[DFT (PBEsol)] F at the Σ13 (510)[001] symmetric tilt grain boundary in bcc W, one solute atom per 0.77 nm² (remark: the same calculation in r2SCAN missed its lab check): segregation energy from a substitutional site in bulk W (negative if bound) (most stable site) = -3.45 eV